Calculated properties

monoclinic MnMg3S4 in P2/c, absolute temperature 300 K | r2SCAN | lattice thermal conductivity: 5.4 W/(m K) | isotopically pure lattice thermal conductivity: 5.4 W/(m K) | lattice thermal conductivity in 100 nm grains: 3.4 W/(m K) | lattice thermal diffusivity: 2.5 mm²/s | isochoric heat capacity: 2.14 MJ/(m³ K) | heat capacity weighted anharmonic linewidth percent of frequency: 2.3
X2-lutetium orthosilicate, absolute temperature 300 K | r2SCAN | lattice thermal conductivity (a): 3.6 W/(m K) | lattice thermal conductivity (b): 3.7 W/(m K) | lattice thermal conductivity (c): 3.4 W/(m K) [expt.: thermal conductivity 5.3 W/(m K) (monoclinic C, single crystal), thermal conductivity 4.9 W/(m K) (monoclinic, single crystal, 303 K, undoped)]
tetragonal ZrHfGe2O8 in I-4m2, absolute temperature 300 K | r2SCAN | lattice thermal conductivity: 11 W/(m K) | isotopically pure lattice thermal conductivity: 12 W/(m K) | lattice thermal conductivity in 100 nm grains: 7.3 W/(m K) | lattice thermal diffusivity: 4.4 mm²/s | isochoric heat capacity: 2.58 MJ/(m³ K) | heat capacity weighted anharmonic linewidth percent of frequency: 1.4
orthorhombic SrSnO3 in Pnma, at 600 K | r2SCAN | lattice thermal conductivity: 2.7 W/(m K) | isotopically pure lattice thermal conductivity: 2.7 W/(m K) | lattice thermal conductivity in 100 nm grains: 2.3 W/(m K) | lattice thermal diffusivity: 0.91 mm²/s | isochoric heat capacity: 2.94 MJ/(m³ K) | heat capacity weighted anharmonic linewidth percent of frequency: 6.1